According to PBE0-D3(BJ), gaseous SnF4 has a dipole moment of 0.01 D, a highest occupied molecular orbital (HOMO) energy of -12.44 eV, a calculated ΔE_HOMO-LUMO of 8.80 eV, a vibrational zero-point energy of 21.2 kJ mol⁻¹, a standard molar entropy S°_m(298 K) of 325 J/(mol K) and a harmonic ν̃ of the most intense IR band of 686 cm^-1. At the r²SCAN on HSE06 geometries level, antisite nitrogen on the gallium sublattice (N_Ga) in alpha-gallium mononitride (charge -1, spin 1/2, about Cs symmetry, nucleus: Ga with 4 N at 1.93 to 2.14 Å, 3.08 Å from the atom with the most spin, mean of 2 alike) (remark: the isotropic part lacks core polarization; in a test radical the isotropic part was over 25% off the all-electron value) shows an A_iso(⁶⁹Ga) of 14.2 MHz and an axial hyperfine coupling constant b of ⁶⁹Ga (with A∥ = a + 2b) of 1.61 MHz.